First-principles data

Beryllium on the hafnium site in monoclinic HfO2 (q = -1, S = 1/2, approximately C1 symmetry) was studied in DFT-HSE06 (remark: this charge is never the stable one), where its total spin population on the Be atoms equals 0.00 electrons, its total spin population on the Hf atoms equals -0.03 electrons and its total spin population on the O atoms equals 1.03 electrons.

the near-interfacial In_Si defect with H incorporated in Si4O5N2-on-Si(001) (depth in Si = 3.4 Å, relative to interface 1) was studied in HISS (remark: one site in one model; not checked against measurements), where its energy change on passivation, with atoms exchanged with H2 molecules and the Fermi level at the centre of the silicon band gap (negative if energy is released) equals -0.01 eV.

An O atom (bonded to 2 In, 1 Ga and 1 Zn at 1.89 to 2.30 Å) in amorphous mixed oxide of indium, gallium and zinc in the atomic proportions 2:3:1 (no defects, quench #3) was studied in HSE06 on r2SCAN geometries (remark: such values missed their lab check; a learned potential made the glass; the sign means little, as η is near 1), where its C_Q(¹⁷O) equals -1.77 MHz.

An O atom (bonded to 2 In and 1 Ga at 1.84 to 2.11 Å) in amorphous In-Ga oxide (In:Ga = 2:1) (defect-free, quenched sample 8) was studied in DFT-r2SCAN (remark: such values missed their lab check; a learned potential made the glass), where its C_Q(¹⁷O) equals 4.69 MHz and its quadrupolar asymmetry parameter η_Q equals 0.64.

Within HSE06-D3(BJ)//r2SCAN+rVV10, the ligand transfer F* + TiCl4 → Cl* + TiFCl3, which hands Cl to a top Al atom (originally bonded to 3 O and 3 F; already with 1 Cl in place of as many F) on fluorinated α-Al2O3 (0001) surface with an F coverage of 15.3 nm⁻² (cell area 1.37 nm²) (remark: not checked against measurements; a surface atom is also pulled from its site; the product has a lower form) is found to have an energy of reaction between the separated reactants and the separated products of 2.24 eV and an energy to desorb the gaseous product of 0.74 eV.

the reaction NbCp(CO)4(g) + 4 SiH3Cl(g) → NbSi2(s) + 2 SiH2Cl2(g) + 5/3 CH3CCH(g) + 4 CO(g) + 19/6 H2(g) was studied in r2SCAN+rVV10//rev-vdW-DF2 (remark: this method missed its lab check, putting depositions too far uphill), where its ΔE_elec of reaction equals 4.18 eV, its Δ_rG at 200 °C, p_i = 1 bar for every gas equals 0.08 eV, its Δ_rG at 300 °C, p_i = 1 bar for every gas equals -0.72 eV and its Δ_rG at 400 °C, p_i = 1 bar for every gas equals -1.50 eV.

An O atom (bonded to 2 In and 2 Zn; 3.15 Å from the defect) at an O vacancy (charge +2; the missing O was bonded to 4 Zn; nearest metals Zn at 2.0 Å, Zn at 2.1 Å, Zn at 2.1 Å, Zn at 2.3 Å and Ga at 3.3 Å) in amorphous In-Ga-Zn oxide (In:Ga:Zn = 5:1:6) was studied in LAK on r2SCAN geometries (remark: such values missed their lab check; a learned potential made the glass), where its C_Q(¹⁷O) equals -1.65 MHz.

Within BEEF-vdW on rescaled rev-vdW-DF2 geometries, substitutional In on the Ta site 0.6 Å below the N-terminated ε-TaN(10-11) surface (relaxed In position: off-site) (remark: the same calculation in rev-vdW-DF2 missed its lab check on pure metals; reference state: metastable, as a structure with a displaced host atom lies lower) is found to have a seg. energy (ref. like site at depth 3.7 Å, negative favors this site) of -4.09 eV.

an individual V atom on an uncovered AlN(10-10) substrate was studied in HSE06+D3(BJ)//r2SCAN+rVV10 (remark: the same calculation in r2SCAN+rVV10 missed its lab check on metal adatoms), where its adsorption energy relative to the free atom (negative = bound) equals -3.082 eV.

a lone Sn adatom at a square-microfaceted A step on Os(0001) was studied in DFT-PBEsol (remark: the same calculation in r2SCAN+rVV10 missed its lab check on metal adatoms), where its adsorption energy of the adatom attached to the step from the lower terrace, free-atom reference (negative = bound) equals -5.984 eV.

substitutional Si on the Ru site at the RuAl(110)/Ti(0001) coincidence interface (interfacial solute density of one atom per 1.26 nm², 10:18 surface cells in coincidence at 5.3°, titanium layer strained by -2.2% and -4.2%) was studied in DFT-PBEsol (remark: not checked against measurements; an idealized interface, with no sites tried inside the Ti), where its minimum segregation energy over all sites, relative to a substitutional site in bulk RuAl (negative if bound) equals -0.05 eV.

Within r2SCAN+rVV10, the reaction O-AlMe2* + iPrOH → O-AlMe(OiPr)* + CH4 (co-reactant's ligand exchange; following O-H* + AlMe3 → O-AlMe2* + CH4; the grafted Al is bonded to one O and one OH of the surface) on (101) surface of α-cristobalite SiO2 with 4.9 Q³ silanols per nm² (simulation cell of area 1.63 nm²) (remark: charges from the smooth valence density) is found to have a net charge on the reacting Al atom from Bader analysis of the transition state of 2.40 e and a net charge on the reacting C atom from Bader analysis of the transition state of -0.70 e.

the elementary step CH3OH* → CH2OH* + H* on Ru(0001) precovered with 1.9 cyclopentadienyl groups per nm² (A = 1.59 nm²) was studied in harmonic transition-state theory on optB88-vdW//rev-vdW-DF2 (remark: the same calculation in rev-vdW-DF2 missed its lab check on clean surfaces' barriers), where its log10(k_f/s⁻¹) at 200 °C equals 5.2, its log10(k_f/s⁻¹) at 300 °C equals 6.4, its log10(k_f/s⁻¹) at 400 °C equals 7.2 and its lg(k_rev/s⁻¹) at 300 °C, site-normalised, unit coverages equals 5.4.

An O atom (bonded to 4 Zn; 2.49 Å from the defect) at an O vacancy holding one H (charge +1; as H on metal; the missing O was bonded to 1 Ga and 2 Zn; nearest metals Zn at 1.7 Å, Zn at 1.8 Å, Ga at 2.9 Å, Zn at 3.0 Å and Zn at 3.5 Å) in amorphous GaZnO_x (Ga/Zn = 1/5) was studied in DFT-r2SCAN (remark: not checked against measurements; a learned potential made the glass; without the cell's charged background, about 0.2 eV higher per unit of positive charge; with the core hole its sign may differ), where its initial-state ΔBE(O 1s) vs. the O mean in the defect-free film equals -0.30 eV and its O 1s binding energy shift in the initial-state approximation, relative to the same atom without the defect equals 0.16 eV.

Within r2SCAN ΔSCF, a vacant sulfur site neighboring sodium on the zinc site in zinc-blende ZnS [F-43m, No. 216] (charge -1, atom: S with 3 Zn at 2.28 Å and 1 Na at 2.63 Å, 2.6 Å from the defect) (remark: such values missed their lab check, which had only other elements) is found to have a S 2p XPS chemical shift relative to the defect-free host of -0.96 eV, a S 2p BE shift due to initial-state effects, relative to the perfect lattice of -1.07 eV and a final-state relaxation contribution to the S 2p BE shift from the perfect-lattice value of 0.11 eV.

Within DFT-PBEsol, the band of the Si-O stretch of OH bonded to Si (mixed with the bend of OH bonded to Si; motion of the slab's own bonds; 2 modes per cell) at the reacting site after the step O-H* + SiMe3(NMe2) → O-SiMe3* + HNMe2 on Si0.5Ge0.5(100) bearing OH at the Si end and H at the Ge end of each dimer, zigzagging along the dimer row (simulation cell of 1.2 nm²) (remark: not checked against measurements; one random arrangement of the alloy; the product may have lower forms; rough, from few k-points) is found to have an infrared intensity per cell, sum of the two in-plane polarizations of 200 km/mol.

Within HSE06 on r2SCAN geometries, Pb-substituted Si3Ge (P-4m2, 3.12% of Ge atoms replaced, dopant density 3.8×10²⁰ cm⁻³) (ordered alloy, periodically repeated neutral dopants, lattice constants fixed at the undoped r2SCAN values, no SOC) (remark: not checked against measurements) is found to have a ratio of free-carrier concentration in the host bands to dopant concentration of 0.00, a computed host bandgap before doping of 0.905 eV and a computed occupied–unoccupied gap of the doped cell on the sampled k-grid of 0.847 eV.

Within B3LYP-D4/C-PCM, the saddle point for cleavage of the Ta-O bond of the TaO(OH)2-OTaO(OH)2 model cluster of Ta2O5 by H2O, in aqueous solution (1 further explicit water, in pure water, hydrolysis; at this point: Ta-O breaks) is found to have a Ta-O bond distance (bond to the leaving group) of 3.193 angstrom and a modulus of the imaginary frequency ω_i of 88 1/cm.

the aqueous oxidation of the Si-Ge bond of Si(OH)3-Ge(SiH3)3 (a cluster model of SiGe) by HO2⁻ (3 further explicit waters, etchant at 1 mol/L, an alternative to the lowest path found, multistep oxidation) was studied in r2SCAN-D4/SMD//B3LYP-D4 (remark: this method missed its lab check; ωB97M-V's barriers for Ge and SiGe are far above those from measured etch rates), where its Gibbs energy of activation at 25 °C taken as the largest increase from the reactants or any preceding minimum equals 36.1 kJ/mol.

Within rev-vdW-DF2 on r2SCAN+rVV10 geometries, the reaction Ta-O + CH3OH → Ta-OCH3 + H-O of one molecule with one Ta-O bond in amorphous Ta2O5 (at one 2.11 Å bond picked as typical, with the attacked Ta bonded to 6 O, and the leaving O to 3 Ta at angles of 104° and 127° to the bond) (remark: the same calculation in r2SCAN+rVV10 missed its lab check on reaction energies; a learned potential made the glass; other bonds change too; the search is unsure in glasses with a metal; the attacked bond doesn't fully break; includes a lasting rearrangement of the glass) is found to have an E(product) − E(empty glass) − E(free molecule) of 1.70 eV.

Within ωB97M-V//r2SCAN+rVV10, BCl3 on the GaAs(100) 2×2 reconstruction, As-dimer terminated, one H per dimer (undissociated, 0.78 molecules/nm²) (remark: not checked against measurements) is found to have an E_slab+ads − E_slab − E_ads,free of -0.80 eV.

Within DFT-r2SCAN, a Ga atom (bonded to 4 O; 2.53 Å from the defect) at interstitial H (charge -1; as a hydroxyl; nearest metals Ga at 2.5 Å, Ga at 2.5 Å, Ga at 2.7 Å, Ga at 3.2 Å and Ga at 3.2 Å) in Ga2O3 in the amorphous phase (remark: not checked against measurements; a learned potential made the glass; metals trap two of the electrons; without the cell's charged background, about 0.2 eV higher per unit of positive charge; with the core hole its sign may differ) is found to have an initial-state ΔBE(Ga 1s) vs. the Ga mean in the defect-free film of -0.05 eV and a Ga 1s binding energy shift in the initial-state approximation, relative to the same atom without the defect of 0.05 eV.

The etch step (*Si)(*SiH)Si(OH)2 + H2O(g) → (*Si)Si(OH)3 + *SiH2 (H2O breaking the Si-Si chain bond; once the site has reacted with 1 H2O) on H-terminated Si(110) (one H per surface Si atom) (in-plane cell area of 1.25 nm²) was studied in RPBE//r2SCAN+rVV10 (remark: not checked against measurements), where its reactant adsorption energy (negative if bound) equals -0.20 eV and its energy change on forming the product from the separated reactants equals 0.44 eV.

Within rev-vdW-DF2//r2SCAN+rVV10, the reaction Cu* + NH3(g) → Cu(NH3)* at a top Cu atom (originally bonded to 3 Br) on CuBr(110) (cell area 1.78 nm²) (remark: not checked against measurements; the whole slab distorted, so it may not be the real surface) is found to have a reaction energy of the ligand's uptake of -0.82 eV.

the CCCHCHCC/Ir(100) adsorption system was studied in rev-vdW-DF2 (remark: this method missed its lab check), where its energy of formation from CH4(g) and H2(g) equals 5.81 eV.

Within PBEsol + non-self-consistent spin-orbit coupling on rescaled r2SCAN geometries, a free-standing 0.71 nm thick (111) film of Au [Fm-3m] (3 atomic layers, with 6.8 N atoms/nm² adsorbed in an ordered layer on the top face, 300 K, current along [10-1]) (remark: not checked against measurements) is found to have a ballistic conductance divided by width (G_b/W) of 4.79 G₀/nm, a conductance per unit cross-section in the ballistic limit of 0.525 ×10¹⁵ S/m², a Sharvin conductance per unit area relative to the bulk value of 0.573, a fraction of bulk conductivity at the same constant scattering time of 0.338 and a ballistic conductance relative to the clean film along the same crystal direction of 0.524.

An In atom (neighbours O at 2.03, 2.09, 2.10, 2.17 and 2.22 Å; nearest metal In at 3.14 Å; 2.25 Å from the defect) at an O vacancy with one H 2.9 Å away (charge 0; as H on metal; the missing O was bonded to 3 In and 1 Zn; the metals nearest to the vacant site are In at 2.1 Å, In at 2.2 Å, Zn at 2.3 Å, In at 2.3 Å and In at 3.6 Å) in amorphous mixed oxide of indium, gallium and zinc in the atomic proportions 4:1:1 was studied in DFT-r2SCAN (remark: not checked against measurements; a learned potential made the glass; it may ionize in a larger cell; this method's Ga and In couplings were 30 to 70% too small in two measured radicals; the isotropic part lacks core polarization; this form is never the stable one in HSE06), where its ¹¹⁵In Fermi contact hyperfine coupling equals 270 MHz, its principal ¹¹⁵In hyperfine coupling constant of least magnitude equals 257 MHz, its ¹¹⁵In hyperfine coupling tensor principal component (intermediate in magnitude) equals 259 MHz and its principal value of A(¹¹⁵In) with the largest magnitude equals 293 MHz.

Within HISS, Ga substituting for As near the interface of Al2O3 with the cation-terminated In0.5Ga0.5As(001) surface (in In0.5Ga0.5As, 7.9 Å from Al2O3/In0.5Ga0.5As interface 2, lower cation-terminated In0.5Ga0.5As(001) face, site coordinated by 2 Ga and 2 In) (remark: one site in one model; the same calculation in HSE06 missed its lab check) is found to have an effective U for charge state 0 of 0.48 eV and an effective U for charge state -1 of 0.41 eV.

Within harmonic transition-state theory on r2SCAN+rVV10//rev-vdW-DF2, Al(CH3)2_ads + CuI_ads → Al(CH3)2I_ads + Cu_ads on mixed Al/Cu-terminated θ-CuAl2(101) (remark: the same calculation in rev-vdW-DF2 missed its lab check on barriers) is found to have a log10 of the forward reaction rate per site in s⁻¹ at unit coverages and 200 °C of 5.9, a log10 of the forward reaction rate per site in s⁻¹ at unit coverages and 300 °C of 6.8 and a log10 of the forward reaction rate per site in s⁻¹ at unit coverages and 400 °C of 7.4.

Within rev-vdW-DF2, an ordered monolayer of the phosphonic acid C18H39O3P (R-PO(OH)2 → RPO3H* + ½ H2, R = octadecyl) on clean W(110) (Γ = 4.72 molecules nm⁻², 1/cell) (remark: this kind of calculation missed its lab check) is found to have a monolayer thickness (top atom of the uncoated surface to top atom of the molecules, excluding H) of 22.3 angstrom.

near-interfacial Ga_i defect in an a-Al2O3/a-InGaZn4O7 stack (0.2 Å into the amorphous Al2O3 from interface 1, bonded to 4 O at charge +3, bonded to 3 O + 2 Zn at charge +1, Fermi level at the VBM of amorphous InGaZn4O7, against α-Ga) was studied in DFT-HSE06 (remark: one site in one model; includes a wider rearrangement of the stack; the defect moves or rebonds away from this site; not converged with the cell's size; its depth differs with its charge; a hybrid's energy for a metal is a doubtful reference; not checked against measurements), where its formation energy (q = +3) equals -6.55 eV.

An O atom (bonded to 3 In; 2.69 Å from the defect) at an O vacancy holding one H (charge +1; as H on metal; the missing O was bonded to 4 In; nearest metals In at 2.3 Å, In at 2.4 Å, In at 2.5 Å, In at 2.5 Å and In at 3.0 Å) in In2O3 in the amorphous phase was studied in LAK on r2SCAN geometries (remark: such values missed their lab check; a learned potential made the glass), where its C_Q(¹⁷O) equals 4.49 MHz.